Formula & Space group & Case & Method & Remark & Result \\
\hline
a-SiO$_2$ (4.1 OH/nm²) & - & reaction [C2H2N3]* + Hf(NMe2)4 → NMe2* + [C2H2N3]Hf(NMe2)3 (Hf(NMe2)4 = tetrakis(dimethylamido)hafnium) at a full inhibitor layer of 1,2,4-triazole (bound by triazole + OH* → C2H2N3* + H2O; 3.4 per nm²), less one molecule per cell,, supercell area 1.45 nm², p$_{gas}$ = 10 Pa & transition-state theory on optB88-vdW//r2SCAN+rVV10 & not checked against measurements; one patch of a glass that a learned potential made; the slab has a lower form; with estimated vibrations & log10 of the net rate per site in s⁻¹, ignoring competing reactions (150 °C) 4.1; log10 of the net rate per site in s⁻¹, ignoring competing reactions (250 °C) 3.2; log10 of the net rate per site in s⁻¹, ignoring competing reactions (350 °C) 1.9 \\
Si dangling bond (backed by two Si and one O) near the interface of SiO2 on Si(001) under 1.5% biaxial compression & - & z = 0.8 Å into Si, with z = 0 at interface 2 & hybrid DFT (HSE06) & one site in one model; shallow levels aren't counted & stable charge with the Fermi level at the VBM of Si 1 e; stable charge with the Fermi level at the CBM of Si 0.00 e \\
short-circuited W(110)/Hf$_{0.5}$Zr$_{0.5}$O$_2$(001)/W(110) capacitor with a polar Pca2_1 film & - & 8 cation planes thick, ordered alloy, bcc W strained to fit the film, abrupt single-domain model, polarization counted from cubic fluorite, with Ta in place of all the outermost cations and 1/2 O added for each outermost cation at its top interface, at the bottom electrode & r2SCAN+rVV10 & this method missed its lab check; includes any change in the interface's bonding & change in the electron barrier on polarization switching (pointing away from the electrode minus toward it) -0.44 eV; change in the electron barrier on polarization switching (pointing away from the electrode minus toward it, scaled to a thick film) -0.45 eV; effective screening length -0.037 Å \\
Nb$_3$I$_8$ & No. 166 & - & RPBE//rev-vdW-DF2 & not checked against measurements; open d shells are described poorly without a U & harmonic enthalpy of formation at 298 K (from solid Nb and I2 gas at 1 bar) -0.472 eV/atom \\
amorphous 1:1:2 indium-gallium-zinc oxide & - & O atom (bonded to 1 In and 3 Zn; 2.91 Å from the defect) at an O vacancy holding one H (charge +1; as H on metal; the missing O was bonded to 2 In and 2 Zn; nearest metals In at 1.9 Å, Zn at 2.5 Å, In at 2.6 Å, Zn at 3.0 Å and Zn at 3.4 Å) & DFT (r2SCAN) & such values missed their lab check; a learned potential made the glass & quadrupole coupling C_Q of ¹⁷O -4.05 MHz; field-gradient asymmetry η 0.16 \\
TaB2 & P6/mmm & Co on B's site & PBEsol on r2SCAN geometries & not checked against measurements & solution energy (against bulk Co and bulk B) -0.55 eV \\
the reaction RuF4* → RuF3* + F* on Al-terminated RuAl(100) & - & - & RPBE//rev-vdW-DF2 & this method puts whole depositions too far uphill & reaction energy (each species adsorbed separately) -0.15 eV \\
CF$_4$(ads) on clean W(110) & - & intact molecule, surface coverage 0.88 nm^-2 & r2SCAN+rVV10 & - & deformation energy of the surface 0.00 eV; deformation energy of the adsorbate 0.00 eV; interaction energy of the deformed adsorbate and surface -0.22 eV; nonlocal dispersion term of the adsorption energy -0.18 eV; zero-point energy change on adsorption 0.01 eV; highest harmonic wavenumber of the adsorbate 1243 cm-1 \\
interfacial H in the Ir(111)/Ta-TaN(0001) coincidence interface (Ta-terminated TaN, WC structure type) & - & lowest-energy interstitial site, 1 solute per 1.02 nm², 16:13 surface-cell coincidence, twist 13.9°, TaN strain 2.7% and 2.7% & DFT (r2SCAN) & not checked against measurements; an idealized interface, with no sites tried inside the TaN & segregation energy from an interstitial site in bulk Ir (negative if bound) -1.33 eV \\
Si(100)-(2×1), with one H on each dimer atom & - & etch step (*Ge)2(*GeH)SiH + H(g) → (*Ge)2SiH2 + *GeH• (H• breaking the Si-Ge dimer bond, from the Si side; Ge in place of three of the site's Si neighbours), 1.18 nm² cell & r2SCAN+rVV10 & this method missed its lab check on barriers; no saddle was found; semilocal DFT tends to lower or remove radicals' barriers & activation barrier (from the start of the path) 0.00 eV \\
TiAlN$_2$ & No. 141 & ordered alloy & DFT (r2SCAN) & - & mean Bader charge of Ti 1.85 e; mean Bader charge of Al 2.54 e; mean Bader charge of N -2.19 e \\
lone B ad-atom on Ir(111) & - & - & transition-state theory on r2SCAN+rVV10 & this method missed its lab check on barriers & rate per path of hopping in the easiest direction (25 °C) 890 s⁻¹; rate per path of hopping in the easiest direction (100 °C) 94000 s⁻¹; rate per path of hopping in the easiest direction (250 °C) 1.9e+07 s⁻¹; rate per path of hopping in the easiest direction (400 °C) 3.6e+08 s⁻¹ \\
surface-bound SiBr$_2$N(CH$_3$)$_2$ on silicon-terminated NbSi$_2$(10-12) & - & - & optB88-vdW//rev-vdW-DF2 & the same calculation in rev-vdW-DF2 missed its lab check; some starts fell apart, so it may be short-lived & formation energy (against CH4(g), NH3(g), SiH4(g), HBr(g) and H2(g)) -1.95 eV \\
La$_5$RuPb$_3$ & No. 193 & r2SCAN-optimized geometry & DFT (r2SCAN) & - & ballistic conductance per area (across the (0001) plane) 0.286 ×10¹⁵ S/m²; ballistic conductance per area (across the (10-10) plane) 0.139 ×10¹⁵ S/m²; ballistic conductance per area (across the (11-20) plane) 0.140 ×10¹⁵ S/m²; ballistic conductance per area (across the (10-11) plane) 0.232 ×10¹⁵ S/m² \\
the reaction CH2CHC(O)CHCC* → CHCHC(O)CHCC* + H* on Rh(211) & - & - & RPBE//rev-vdW-DF2 & - & activation barrier from the adsorbed reactant 0.52 eV \\
(10-10) face of AlN with no preadsorbed species & - & etch step *NH + HCl(g) → Cl (on 1 Al) + *NH-H (HCl splitting its H-Cl bond; once the site has reacted with 1 HCl), cell area 0.93 nm² & transition-state theory on r2SCAN+rVV10 & not checked against measurements & log10 of the rate constant of crossing the barrier in s⁻¹ (from the adsorbed state, 25 °C) 9.1; log10 of the rate constant of crossing the barrier in s⁻¹ (from the adsorbed state, 250 °C) 10.4; log10 of the rate constant of crossing the barrier in s⁻¹ (from the adsorbed state, 600 °C) 11.0 \\